r2SCAN ΔSCF on r2SCAN+rVV10 geometries run on clean GaAs(110), N atom (bonded to 2 C and Zr; one of 2 alike) of intact adsorbed ZrCp(NMe2)3, coverage 0.74 per nm² (remark: its lab check passed, but had no case like this) finished: N 1s binding energy (referenced to the vacuum level of the adsorbate-free surface, calibrated to one measured line) = 402.85 eV
PBEsol ΔSCF on HSE06 geometries run on HfO₂/SiO₂ on (001) Si₀.₅Ge₀.₅ coherently strained to silicon, O atom (bonded to 4 Hf at 2.09 to 2.49 Å; 4.8 Å into the amorphous HfO2 from the SiO2/HfO2 interface nearest the channel's lower face) in a stack (remark: atoms' shifts narrowly missed their lab check; one small model of the interface; the alloy is an ordered stand-in; a final state kept from drawing electrons into an empty level; includes this model's interface dipole) finished: O 1s core-level shift (CLS) from the average BE inside the amorphous SiO₂ covering the channel's upper face = -0.87 eV, initial-state term of the O 1s XPS chemical shift, measured from the mean peak position within the amorphous SiO₂ layer on the upper channel surface = 0.57 eV, final-state shift ΔE_final(O 1s) from the mean line inside the a-SiO₂ on the upper channel surface = -1.44 eV